Computed values

C2H7NS (space group Cc) by DFT (LDA) => theoretical bandgap energy 3.39 eV
KGaPbS4 (potassium gallium lead sulfide) (space group I-4), on the lattice of KGaSnS4 by vdW-DF-cx => theoretical bandgap energy 1.82 eV